Computed values

| compound | symmetry | method | remark | energy of mixing from MgTe and MgS in the P42/mnm structure [meV/atom] |
|---|---|---|---|---|
| Mg4TeS3 | Amm2 | LDA (VWN) | doubtful: it includes the strain energy of another functional's geometry | 33.61 |